Calculations on the reaction O-H* + AsCl3 → O-AsCl2* + HCl (first ligand exchange) on α-cristobalite SiO2(101) with 4.9 single silanols per nm² (1.63 nm² cell) with transition-state theory on HSE06-D3(BJ)//r2SCAN+rVV10 (remark: r2SCAN+rVV10 missed its lab check on barriers) yield a common logarithm of the rate coefficient in s⁻¹ for reaction from the adsorbed state at T = 300 °C of 3.2 and a common logarithm of the rate coefficient in s⁻¹ for reaction from the adsorbed state at T = 400 °C of 4.4.
Calculations on the reaction O-H* + B(OiPr)3 → O-B(OiPr)2* + iPrOH (first ligand exchange) on hydroxylated α-Al2O3(0001), with 15.3 bridging OH per nm² (slab area 1.37 nm² per cell) with transition-state theory on HSE06-D3(BJ)//r2SCAN+rVV10 (remark: r2SCAN+rVV10 missed its lab check on barriers; a higher saddle may lie on the way; a lower path may exist) yield a common logarithm of the rate coefficient in s⁻¹ for reaction from the adsorbed state at T = 100 °C of -4.5, a common logarithm of the rate coefficient in s⁻¹ for reaction from the adsorbed state at T = 200 °C of -0.8, a common logarithm of the rate coefficient in s⁻¹ for reaction from the adsorbed state at T = 300 °C of 1.6 and a common logarithm of the rate coefficient in s⁻¹ for reaction from the adsorbed state at T = 400 °C of 3.3.
Calculations on the reaction N-SiCl3* + NH2 → N-SiCl2(NH2)* + Cl (ligand's substitution by a radical; following N-H* + SiCl4 → N-SiCl3* + HCl; the grafted Si is bonded to one NH of the surface) on β-Si3N4(0001) surface with 6.0 NH2/nm² and 6.0 NH/nm² (periodic surface cell, 1.50 nm²) with transition-state theory on HSE06-D3(BJ)//r2SCAN+rVV10 with a CCSD(T) cluster correction (remark: not checked against measurements; its electronic state is in doubt; the products lie above the transition state) yield a decadic logarithm of the kinetic constant in 1/s from the starting configuration of the reaction path at 300 °C of 7.3 and a decadic logarithm of the kinetic constant in 1/s from the starting configuration of the reaction path at 400 °C of 7.9.
With transition-state theory on rev-vdW-DF2//r2SCAN+rVV10, we obtain for the reaction SiH3(g) + H* → SiH4(g) (abstraction by a radical) at a surface Si atom that is rebonded to a step on stepped H-covered Si(001)-(2×1) with SB steps of the rebonded type (periodic surface cell, 4.73 nm²) (remark: r2SCAN+rVV10 missed its lab check on barriers; a barrierless path may exist; the surface has already gained unpaired spins) a log10 of the rate coefficient in s⁻¹ for crossing the barrier out of the adsorbed state at 400 °C of 11.5 and a log10 of the rate coefficient in s⁻¹ for crossing the barrier out of the adsorbed state at 600 °C of 12.3.
With transition-state theory on HSE06-D3(BJ)//r2SCAN+rVV10, we obtain for the etch step (*Ge)2GeBr2 → the surface without it + GeBr2(g) (GeBr2 leaving; once the site has reacted with 1 HBr) on Br-terminated Ge(111) (one Br per surface Ge atom) (supercell cross-section 1.25 nm²) (remark: r2SCAN+rVV10 missed its lab check on barriers; includes the relief of any strain from the step before; includes the strain of a crowded layer) a decadic logarithm of the rate coefficient in s⁻¹ for passage over the barrier at 25 °C of 3.9, a decadic logarithm of the rate coefficient in s⁻¹ for passage over the barrier at 250 °C of 8.1 and a decadic logarithm of the rate coefficient in s⁻¹ for passage over the barrier at 600 °C of 10.3.
Calculations on the reaction O-H* + InMe3 → O-InMe2* + CH4 (first ligand exchange) on hydroxylated rutile SnO2(110) with 4.7 terminal and 4.7 bridging OH groups per nm² (periodic surface cell, 1.29 nm²) with transition-state theory on rev-vdW-DF2//r2SCAN+rVV10 (remark: r2SCAN+rVV10 missed its lab check on barriers; other bonds change too; sensitive to the slab's thickness) yield a log10 of the rate coefficient in s⁻¹ for crossing the barrier out of the adsorbed state at 300 °C of 9.5 and a log10 of the rate coefficient in s⁻¹ for crossing the barrier out of the adsorbed state at 400 °C of 9.8.
Calculations on the ligand transfer F* + GaCl3 → Cl* + GaFCl2, which hands Cl to a top Hf atom (originally bonded to 6 F) on (100) HfF4 (1.52 nm^2 surface supercell) with transition-state theory on r2SCAN+rVV10 (remark: this method missed its lab check on barriers; a higher saddle may lie on the way; the products lie above the transition state) yield a log10 of the unimolecular rate constant in s⁻¹ at 150 °C, adsorbed state to transition state of 6.8, a log10 of the unimolecular rate constant in s⁻¹ at 250 °C, adsorbed state to transition state of 7.8 and a log10 of the unimolecular rate constant in s⁻¹ at 350 °C, adsorbed state to transition state of 8.5.
With transition-state theory on RPBE//r2SCAN+rVV10, we obtain for the reaction Et* → CH2=CH2* + H* (ligand's decomposition on a metal; following C2H6 → Et* + H) on clean tungsten (110) surface (periodic surface cell, 1.13 nm²) a common logarithm of the reaction rate constant over the barrier (s⁻¹) at T = 100 °C of 10.3, a common logarithm of the reaction rate constant over the barrier (s⁻¹) at T = 200 °C of 10.8, a common logarithm of the reaction rate constant over the barrier (s⁻¹) at T = 300 °C of 11.2 and a common logarithm of the reaction rate constant over the barrier (s⁻¹) at T = 400 °C of 11.5.